Simulation summary

According to PBEsol, ordered Ba0.5Sr0.5CdSbBr (P2/m) has an average bond length from Sr to its 6 closest atoms of 3.206 Å and an average bond length from Ba to its 6 closest atoms of 3.316 Å. At the r2SCAN level, BaSrCaPbSe4 (P2/m) shows an average bond length from Sr to its 6 closest atoms of 3.196 Å and an average bond length from Ba to its 6 closest atoms of 3.199 Å. At the HSE06 level, Sr2SnTe3 (C2/c) shows an average bond length from Sr to its 6 closest atoms of 3.333 Å. At the PBEsol level, Lu2Cu2SrPbSe6 (Amm2) shows an average bond length from Sr to its 6 closest atoms of 3.108 Å.